DFT results

We ran r²SCAN on Ir2AgP2Cl in P4mm and found that its magnetic moment per atom is 0.00 μB/atom.

When PtSiS in P213, #198 is calculated with the study of doping limits (r²SCAN+rVV10, against HSE06's band edges), the CBM energy minus n-type Fermi-level pinning energy is -0.43 eV.

We ran RPBE on the ErPt2Ga(10-13) surface in P63/mmc, #194 and found that its oxygen adsorption energy calculated with the RPBE functional is -1.15 eV, its RPBE Ead(CO) is -1.13 eV and its ΔE_O* − ΔE_CO* from RPBE is -0.02 eV.

In the lab, MgTe (phase not stated) shows a cohesive energy of 132 kcal/mol (four-coordinate structure). In the lab, MgTe (wurtzite, P63mc) shows a density of 3.85 g/cm³. We ran r²SCAN+rVV10 on rocksalt MgTe and found that its density is 4.85 g/cm3, its energy above the lowest-energy combination of other phases is 36 meV/atom and its cohesion energy is 3.15 eV per atom.